Formula  Case  Theory  Remark  Result
tetragonal ZrO2 (P42/nmc) whose cation sites are 3.12% La and 3.12% Y and whose O sites are 1.56% vacant for charge compensation  stress-free, Zr30LaYO63 SQS supercell, one configuration  DFT (r2SCAN)  the same calculation in r2SCAN+rVV10 missed its lab check  direction-averaged clamped-strain static permittivity 53.2; lowest principal static dielectric constant at constant strain 20.9; second-largest principal static permittivity at constant strain 61.4; greatest principal value of the static relative permittivity tensor at zero strain change 77.4
polar Pca2₁ phase of ZrO2 with 12.5 cat.% Nb and N on 6.25% of anion sites  stress-free, Zr28Nb4O60N4 SQS supercell, one configuration  hybrid DFT (HSE06)  -  direction-averaged clamped-strain static permittivity 27.5; κ along the long axis a (static, fixed strain) 22.2; ε_b at fixed strain (static) 29.3; static dielectric tensor component ε_33 at fixed strain, with 3 along the polar axis c 30.9
polar orthorhombic (Pca21) HfO2 with Si on 3.12% of the cation sites and Ti on 3.12% of the cation sites  stress-free, one quasi-random Hf30SiTiO64 cell  DFT (LDA)  -  direction-averaged clamped-strain static permittivity 24.3; κ along the long axis a (static, fixed strain) 20.4; ε_b at fixed strain (static) 28.1; static dielectric tensor component ε_33 at fixed strain, with 3 along the polar axis c 24.5
ZrO2:Ga,Ta (6.25 and 6.25 cat%, respectively) in the monoclinic P21/c phase  stress-free, Zr28Ga2Ta2O64 SQS supercell, one configuration  DFT (r2SCAN)  -  direction-averaged clamped-strain static permittivity 20.5; lowest principal static dielectric constant at constant strain 17.0; second-largest principal static permittivity at constant strain 21.5; greatest principal value of the static relative permittivity tensor at zero strain change 23.2
tetragonal ZrO2:La,Nb (P42/nmc, 6.25% La and 6.25% Nb relative to all cations)  epitaxially strained to the (001) plane of the polar phase at -2% biaxial strain, in its own lowest-energy orientation, single Zr28La2Nb2O64 SQS  DFT-PBEsol  the same calculation in r2SCAN+rVV10 missed its lab check  direction-averaged clamped-strain static permittivity 42.0; static relative permittivity perpendicular to the film (constant strain, fourfold axis normal to the film) 24.8; lowest principal static dielectric constant at constant strain 24.7; second-largest principal static permittivity at constant strain 45.5; greatest principal value of the static relative permittivity tensor at zero strain change 55.9
polar orthorhombic (Pca21) HfO2 with Sn on 6.25% of the cation sites  (001) film at +2% biaxial strain, one quasi-random Hf30Sn2O64 cell  DFT-PBEsol  not checked against measurements  direction-averaged clamped-strain static permittivity 24.8; κ along the surface normal of the film (static, fixed strain) 25.3; average ion-clamped dielectric constant ε_∞ 5.12; κ along the long axis a (static, fixed strain) 20.6; ε_b at fixed strain (static) 28.5; static dielectric tensor component ε_33 at fixed strain, with 3 along the polar axis c 25.3
HfO2 (polar orthorhombic, Pca2_1) co-doped with Gd on 6.25% and Si on 3.12% of cation sites, with charge-compensating vacancies on 1.56% of the O sublattice  stress-free, Hf29Gd2SiO63 SQS supercell, one configuration  hybrid DFT (HSE06)  -  direction-averaged clamped-strain static permittivity 21.5; κ along the long axis a (static, fixed strain) 18.5; ε_b at fixed strain (static) 22.9; static dielectric tensor component ε_33 at fixed strain, with 3 along the polar axis c 23.0
polar orthorhombic (Pca21) HfO2 with Ti on 6.25% of the cation sites  (111) film, biaxial strain ε = +3%, one quasi-random cation arrangement in a Hf30Ti2O64 cell  DFT (LDA)  not checked against measurements; linear only in small fields  direction-averaged clamped-strain static permittivity 28.6; κ along the surface normal of the film (static, fixed strain) 26.4; κ along the long axis a (static, fixed strain) 23.0; ε_b at fixed strain (static) 31.9; static dielectric tensor component ε_33 at fixed strain, with 3 along the polar axis c 31.0
anatase TiO2 with 2 Sc for Ti and 1 O vacancy in 12 formula units  lowest arrangement found, stress-free, space group P1, the ideal anatase cell's axes a ≤ b, single domain at 0 K and fixed strain  r2SCAN+rVV10 with PBEsol's Born charges and ε∞  this method missed its lab check; the cell is polar, so this may be a frozen ferroelectric's response  mean static relative permittivity 34.8; total (electronic + ionic) dielectric constant along a 38.8; static ε_r along b 44.1; static dielectric tensor component ε_cc 21.3
Ga-substituted polar orthorhombic Hf0.5Zr0.5O2 with Ga on 6.25% of cation sites and 1.56% of the O sites vacant to compensate it  (001) film, biaxial strain ε = +2%, one quasi-random cation arrangement in a Hf15Zr15Ga2O63 cell  r2SCAN+rVV10  not checked against measurements  direction-averaged clamped-strain static permittivity 26.6; κ along the surface normal of the film (static, fixed strain) 29.1; average ion-clamped dielectric constant ε_∞ 4.81; κ along the long axis a (static, fixed strain) 20.9; ε_b at fixed strain (static) 29.9; static dielectric tensor component ε_33 at fixed strain, with 3 along the polar axis c 29.1
anatase TiO2 co-doped with 1 In on Ti and 1 Cl on O sites per 8 formula units  minimum-energy configuration among those examined, no residual stress, sp. gr. P1, anatase parent-cell axes (a ≤ b), monodomain at constant strain and 0 K  DFT (LDA)  the same calculation in r2SCAN+rVV10 missed its lab check; functionals give different forms of the anatase cell; functionals disagree on how polar it is; the cell is polar, so this may be a frozen ferroelectric's response; one mode may be slightly unstable  mean static relative permittivity 47.3; total (electronic + ionic) dielectric constant along a 60.5; static ε_r along b 56.4; static dielectric tensor component ε_cc 24.9
monoclinic P21/c Hf0.5Zr0.5O2 with 6.25% cation-site Gd doping and 1.56% of O sites vacant for charge compensation  epitaxially strained to the (001) plane of the polar phase at +3% biaxial strain, in its own lowest-energy orientation, single Hf15Zr15Gd2O63 SQS  DFT (r2SCAN)  not checked against measurements  direction-averaged clamped-strain static permittivity 19.2; ε_r,⊥ (static, clamped), long axis and twofold axis in the film's plane 20.8; average ion-clamped dielectric constant ε_∞ 4.61; lowest principal static dielectric constant at constant strain 16.8; second-largest principal static permittivity at constant strain 20.1; greatest principal value of the static relative permittivity tensor at zero strain change 20.9
tetragonal Hf0.5Zr0.5O2:In,Ta (P42/nmc, 3.12% In and 3.12% Ta relative to all cations)  stress-free, Hf15Zr15InTaO64 SQS supercell, one configuration  hybrid DFT (HSE06)  the same calculation in r2SCAN+rVV10 missed its lab check; the cell is held, and may deform if free  direction-averaged clamped-strain static permittivity 74.2; lowest principal static dielectric constant at constant strain 18.0; second-largest principal static permittivity at constant strain 86.4; greatest principal value of the static relative permittivity tensor at zero strain change 118.2
m-phase HfO2 (P21/c), Mo dopant at 6.25% of cation sites, compensating cation vacancies at 3.12% of cation sites  stress-free, Hf29Mo2O64 SQS supercell, one configuration  r2SCAN+rVV10  -  direction-averaged clamped-strain static permittivity 18.4; lowest principal static dielectric constant at constant strain 15.8; second-largest principal static permittivity at constant strain 19.3; greatest principal value of the static relative permittivity tensor at zero strain change 20.0
tetragonal (P42/nmc) phase of HfO2 doped with Sc on 6.25% of cation sites, with 1.56% of the O sites vacant for charge compensation  epitaxially strained to the (001) plane of the polar phase at -2% biaxial strain, in its own lowest-energy orientation, single Hf30Sc2O63 SQS  DFT (r2SCAN)  the same calculation in r2SCAN+rVV10 missed its lab check  direction-averaged clamped-strain static permittivity 50.3; static ε_zz at fixed strain, z along the film normal and the fourfold axis normal to z 75.9; lowest principal static dielectric constant at constant strain 17.9; second-largest principal static permittivity at constant strain 54.3; greatest principal value of the static relative permittivity tensor at zero strain change 78.8
polar orthorhombic (Pca21) HfO2 with Sn on 6.25% of the cation sites and uncompensated vacancies on 3.12% of the O sites  stress-free, one quasi-random Hf30Sn2O62 cell  DFT-PBEsol  not checked against measurements  direction-averaged clamped-strain static permittivity 23.4; average ion-clamped dielectric constant ε_∞ 5.35; κ along the long axis a (static, fixed strain) 21.3; ε_b at fixed strain (static) 25.0; static dielectric tensor component ε_33 at fixed strain, with 3 along the polar axis c 23.9
12.5 cat.% Y-doped tetragonal (P42/nmc) HfO2 with charge-compensating vacancies on 3.12% of the oxygen sites and the dopants filling consecutive cation planes perpendicular to the c axis of the polar phase  no external stress, supercell composition Hf28Y4O62  DFT (LDA)  the same calculation in r2SCAN+rVV10 missed its lab check; the tetragonal cell is distorted, and is tetragonal only on average  direction-averaged clamped-strain static permittivity 32.0; lowest principal static dielectric constant at constant strain 25.9; second-largest principal static permittivity at constant strain 30.2; greatest principal value of the static relative permittivity tensor at zero strain change 39.9
lanthanum-doped TiO2 anatase with interstitial lithium (1 La in place of Ti and 1 Li_int in 8 formula units)  minimum-energy configuration among those examined, no residual stress, sp. gr. P1, anatase parent-cell axes (a ≤ b), monodomain at constant strain and 0 K  DFT (LDA)  the same calculation in r2SCAN+rVV10 missed its lab check; the cell is polar, so this may be a frozen ferroelectric's response  mean static relative permittivity 37.2; total (electronic + ionic) dielectric constant along a 34.7; static ε_r along b 51.9; static dielectric tensor component ε_cc 25.1
4-formula-unit SrTiO3 perovskite supercell with 3 Ba substituted for Sr  lowest arrangement found, (111) film at 0% biaxial strain, space group Pm, pseudocubic axes a ≤ b ≤ c, single domain at 0 K and fixed strain  DFT-PBEsol  the same calculation in r2SCAN+rVV10 missed its lab check; for one orientation of the dopants; the cell is polar, so this may be a frozen ferroelectric's response; omits the quantum motion that keeps real SrTiO3 non-polar  mean static relative permittivity 78.8; through-thickness static relative permittivity 91.0; total (electronic + ionic) dielectric constant along a 95.9; static ε_r along b 70.3; static dielectric tensor component ε_cc 70.3
monoclinic P21/c Hf0.5Zr0.5O2 with 6.25% cation-site La doping and 1.56% of O sites vacant for charge compensation  stress-free, Hf15Zr15La2O63 SQS supercell, one configuration  hybrid DFT (HSE06)  -  direction-averaged clamped-strain static permittivity 19.0; lowest principal static dielectric constant at constant strain 16.2; second-largest principal static permittivity at constant strain 19.7; greatest principal value of the static relative permittivity tensor at zero strain change 21.1
polar orthorhombic (Pca21) HfO2 with Al on 6.25% of the cation sites, Ce on 3.12% of the cation sites and compensating vacancies on 1.56% of the O sites  stress-free, one quasi-random Hf29Al2CeO63 cell  DFT (r2SCAN)  -  direction-averaged clamped-strain static permittivity 23.1; κ along the long axis a (static, fixed strain) 19.7; ε_b at fixed strain (static) 24.9; static dielectric tensor component ε_33 at fixed strain, with 3 along the polar axis c 24.8
monoclinic P21/c HfO2 with 6.25% cation-site Bi doping and 1.56% of O sites vacant for charge compensation  stress-free, Hf30Bi2O63 SQS supercell, one configuration  r2SCAN+rVV10  -  direction-averaged clamped-strain static permittivity 18.2; lowest principal static dielectric constant at constant strain 15.1; second-largest principal static permittivity at constant strain 19.1; greatest principal value of the static relative permittivity tensor at zero strain change 20.2
monoclinic P21/c ZrO2 with 6.25% cation-site La doping and 1.56% of O sites vacant for charge compensation  epitaxially strained to the (111) plane of the polar phase at +1% biaxial strain, in its own lowest-energy orientation, single Zr30La2O63 SQS  DFT (r2SCAN)  not checked against measurements  direction-averaged clamped-strain static permittivity 22.5; static ε_zz at fixed strain, z along the film normal, the long axis at about 55° and the twofold axis at about 55° to z, and z within the obtuse angle 23.6; average ion-clamped dielectric constant ε_∞ 4.99; lowest principal static dielectric constant at constant strain 19.8; second-largest principal static permittivity at constant strain 23.2; greatest principal value of the static relative permittivity tensor at zero strain change 24.5
monoclinic P21/c ZrO2 with 6.25% cation-site Gd doping and 1.56% of O sites vacant for charge compensation  epitaxially strained to the (111) plane of the polar phase at +2% biaxial strain, in its own lowest-energy orientation, single Zr30Gd2O63 SQS  DFT-PBEsol  not checked against measurements  direction-averaged clamped-strain static permittivity 21.8; static ε_zz at fixed strain, z along the film normal, the long axis at about 55° and the twofold axis at about 55° to z, and z within the obtuse angle 22.3; average ion-clamped dielectric constant ε_∞ 5.38; lowest principal static dielectric constant at constant strain 18.5; second-largest principal static permittivity at constant strain 23.1; greatest principal value of the static relative permittivity tensor at zero strain change 23.7